Calculated properties

| compound | space group | system | method | remark | result |
|---|---|---|---|---|---|
| amorphous Si2N2O | - | reaction Si-N + HCl → Si-Cl + H-N of one molecule with one Si-N bond, at one 1.7 Å bond picked as typical, with the attacked Si bonded to 4 N, and the leaving N to 3 Si at angles of 111° and 116° to the bond | r2SCAN on r2SCAN+rVV10 geometries | the same calculation in r2SCAN+rVV10 missed its lab check on reaction energies; a learned potential made the glass; the molecule splits at another bond first; the attacked bond doesn't fully break | energy of the product minus that of the free molecule plus the empty glass 1.19 eV |
| monoclinic hafnia | - | complex of interstitial H and a Hf monovacancy, total magnetic moment 0 μB for q = +1 and 1 μB for q = 0, metastable configuration at q = 0 | r²SCAN | such values missed their lab check | Franck–Condon shift dFC in charge state 0, from the geometry of charge state +1 3.58 eV |
| wurtzite GaN | P63mc | F on N's site next to P on N's site, charge +1, spin 1/2, about C1 symmetry, nucleus: N with 4 Ga at 1.92 to 1.96 Å, 3.43 Å from the atom with the most spin, mean of 2 alike | r2SCAN on HSE06 geometries | this charge is never the stable one | spin-up minus spin-down electron count in the atom's Voronoi cell 0.062 electrons |
| orthorhombic HfAu3 | Pmmn, no. 59 | a < b setting | RPBE | not checked against measurements | ballistic conductance per unit area across the (111) plane 0.504 ×10¹⁵ S/m²; direction-averaged specific Sharvin conductance 0.521 ×10¹⁵ S/m² |
| the reaction H2* → 2 H* on Al/Co-terminated CoAl(110) precovered with 7.7 Cl per nm² | - | 0.91 nm² cell | RPBE//rev-vdW-DF2 | not checked against measurements; it may split as it lands | ΔE_rxn (species adsorbed separately) -0.71 eV |
| cubic InAl3As4 | P-43m, no. 215 | interstitial O, ordered compound, μi set to the pure elements | rev-vdW-DF2 with HSE06 band edges | a lower state may be missing; not checked against measurements | energy of defect formation with the Fermi level at the gap centre -2.04 eV; defect charge state q (EF at midgap) -2 e |
| ScF3(100) at its fivefold site | - | ligand transfer F* + AlCl(CH3)2 → CH3* + AlFCl(CH3), which hands CH3 to a top Sc atom (originally bonded to 5 F; already with 2 CH3 in place of as many F), 1.62 nm² cell | HSE06-D3(BJ)//r2SCAN+rVV10 | not checked against measurements; a ligand lies under the surface in that form | overall reaction energy for the lowest-energy surface structure found, separated reactants to separated products 0.89 eV |
| cubic rhodium aluminide | Pm-3m, no. 221 | La diffusion via vacancies, substitutional on the Rh site, paired with V_Rh | RPBE on r2SCAN geometries | not checked against measurements; an upper bound; activation energies built on it missed their lab check | barrier to long-range 3D migration 3.10 eV; peak energy of the highest impurity–vacancy exchange step, measured from the most strongly bound impurity–vacancy pair 0.53 eV |
| clean Al(111) single-crystal surface | - | ordered monolayer of the carboxylic acid C9H18O2 (R-COOH → RCOO* + ½ H2, R = octyl), grafting density 4.84 molecules/nm², 1 per simulation cell | r2SCAN+rVV10 on rev-vdW-DF2 geometries | this kind of calculation missed its lab check; such changes were mostly too negative; a thicker slab binds a little more weakly | work-function modification Δϕ due to the coating -2.07 eV |
| non-crystalline Ga-Zn oxide of metal composition Ga:Zn = 1:1 | - | O atom (bonded to 1 Ga and 3 Zn; 3.50 Å from the defect) at interstitial H (charge -1; as a hydroxyl; nearest metals Zn at 2.3 Å, Zn at 2.5 Å, Zn at 2.6 Å, Zn at 2.6 Å and Ga at 2.8 Å) | r²SCAN | not checked against measurements; a learned potential made the glass; metals trap two of the electrons; without the cell's charged background, about 0.2 eV higher per unit of positive charge; with the core hole its sign may differ | O 1s binding energy shift in the initial-state approximation, relative to the O mean in the pristine film -0.02 eV; O 1s binding energy shift in the initial-state approximation, relative to the same atom without the defect -0.17 eV |
| pristine (0001) facet of hexagonal-phase La2O3 | - | C atom (in C4F3; bonded to 2 C, and to La of the surface) of reacted hexafluorobutadiene (split into 3 × F (on La) and C4F3 (on La and O)), coverage 0.83 × 10¹⁴ cm⁻² | r2SCAN on r2SCAN+rVV10 geometries | other products may be lower | ground-state q_Bader(C) 0.18 e |
| adsorbed N2H4 on fluorinated bixbyite-phase Y2O3(111) with a bridging F density of 3.1 nm⁻² | - | 0.52 intact molecules per nm² | HSE06-D3//r2SCAN+rVV10 | not checked against measurements | adsorbate binding energy Eb (more negative = stronger binding) -1.42 eV |
| amorphous oxide with a metal composition of In:Ga:Zn = 1:2:1 | - | O atom (bonded to 2 Ga and 2 Zn at 1.89 to 2.04 Å), defect-free quenched configuration #5 | r²SCAN | such values missed their lab check; a learned potential made the glass | ¹⁷O quadrupole coupling constant (C_Q) -1.87 MHz; quadrupolar asymmetry parameter ηQ 0.77 |
| reaction Ir(cod)Cp(g) + 69/4 O2(g) → Ir(s) + 13 CO2(g) + 17/2 H2O(g) | - | cod: 1,5-cyclooctadiene | ωB97M-V with measured sublimation enthalpies | this method missed its lab check | reaction enthalpy at 298 K -74.83 eV |
| Ga2O3 with an amorphous structure | - | Ga atom (bonded to 5 O; 2.39 Å from the defect) at an O vacancy holding two H (charge 0; as two H on metals; the missing O was bonded to 3 Ga; nearest metals Ga at 1.8 Å, Ga at 1.9 Å, Ga at 2.0 Å, Ga at 2.8 Å and Ga at 3.2 Å) | HSE06 on r2SCAN geometries | such values missed their lab check; a learned potential made the glass | C_Q(⁷¹Ga) -17.9 MHz |
| trigonal Ni2Al3 | P-3m1, no. 164 | Ni-site La, element-rich limits at μi = μi(pure element) or where a vacancy formation energy reaches zero, other compounds neglected | optB86b-vdW on r2SCAN geometries | not checked against measurements | defect formation energy of dissolved La, Ni-rich chemical potentials, bulk La reference 2.96 eV; defect formation energy of dissolved La, Al-rich chemical potentials, bulk La reference 1.42 eV |
| OH-terminated amorphous InGaZnO4 (6.9 OH nm⁻²) | - | surface Zn atom (bonded to 4 O; 2.5 Å below the adsorbate-free surface's top heavy atom) beside the adsorbed product of the step O-AlEt2* + H2O → O-AlEt(OH)* + C2H6 (earlier: AlEt3 monomer binds at O-H and loses Et as C2H6), coverage 0.86 × 10¹⁴ cm⁻² | r2SCAN on r2SCAN+rVV10 geometries | one small patch, and a learned potential made the glass; the surface is metastable, as it has a lower form; the product may have lower forms | ground-state q_Bader(Zn) 1.31 e; Zn Bader charge (core-hole state, incl. hole charge) 1.91 e |
| amorphous oxide with a metal composition of In:Ga:Zn = 3:2:1 | - | O atom (bonded to 2 In and 1 Ga; to 2 In, 1 Ga and 1 Zn without the defect; 3.67 Å from the defect) at interstitial H (charge +1; as a hydroxyl; nearest metals In at 2.4 Å, In at 2.6 Å, Ga at 3.0 Å, In at 3.1 Å and In at 3.3 Å) | r²SCAN | not checked against measurements; a learned potential made the glass; without the cell's charged background, about 0.2 eV higher per unit of positive charge; with the core hole its sign may differ | O 1s binding energy shift in the initial-state approximation, relative to the O mean in the pristine film -0.01 eV; O 1s binding energy shift in the initial-state approximation, relative to the same atom without the defect 0.18 eV |
| amorphous SiO2 with one OH group to six Si, containing one interstitial Rh atom | - | in the +2 charge state, mean over the most stable site of each cell | r²SCAN | the glass is a bond-switching model | QTAIM charge of Rh 1.26 e; total magnetization 2.3 μ_B |
| Si_Hf defect near the interface between amorphous HfO2 and the amorphous SiO2 beneath it | - | 0.3 Å into the amorphous HfO2 from interface 2, at a site bonded to 7 O, Fermi level at the VBM of amorphous HfO2, against Si and hcp Hf | HSE06 | one site in one model; not converged with the cell's size; a hybrid's energy for a metal is a doubtful reference; not checked against measurements | formation energy, charge state +2 0.87 eV; formation energy, charge state +1 2.41 eV; formation energy, charge state 0 2.97 eV; formation energy, charge state -1 8.29 eV |
| B–O bond cleavage in B(OH)2-OSi(OH)3 (a borosilicate glass cluster model) by H3PO4 in aqueous solution | - | 6 additional explicit H₂O, etchant at 1 mol L⁻¹, associative reaction path | ωB97M-V/SMD//B3LYP-D4 | this method missed its lab check | ΔG‡ at 25 °C (maximum rise in G from the reactants or any prior minimum) 54.2 kJ mol⁻¹; log10 of the Eyring rate constant per bond (s⁻¹) at 25 °C and 1 M etchant 3.3; decimal logarithm of the second-order Eyring rate coefficient per bond in dm³ mol⁻¹ s⁻¹ at 25 °C and infinite dilution 3.3 |
| EtOH adsorbed on chlorinated α-Al2O3(0001), with 5.1 terminal Cl and 5.1 bridging OH per nm² | - | 0.73 intact molecules per nm² | HSE06-D3//r2SCAN+rVV10 | not checked against measurements | adsorbate binding energy Eb (more negative = stronger binding) -1.05 eV |
| interstitial O defect in the near-interface region of an amorphous HfO2/monolayer MoS2 stack | - | 0.2 Å into the monolayer MoS2 from interface 2, bonded to 1 Hf + 1 S at charge 0, bonded to 1 H + 2 Hf at charge -2 | HSE06+D3(BJ) | one site in one model; the defect moves or rebonds away from this site; its depth differs with its charge; this method missed its lab check | effective correlation energy U for defect charge q = -1 -0.36 eV |
| reaction of Si(OH)3-OH with H3PO4 in water that breaks the Si-O bond | - | 2 additional explicit H₂O, etchant at 1 mol L⁻¹, associative reaction path | LC-ωPBE-D3(BJ)/SMD//B3LYP-D4 | this method missed its lab check; the change with temperature is unreliable | log10 of the Eyring rate constant per bond (s⁻¹) at 80 °C and 1 M etchant 3.6; log10 of the Eyring rate constant per bond (s⁻¹) at 160 °C and 1 M etchant 3.4 |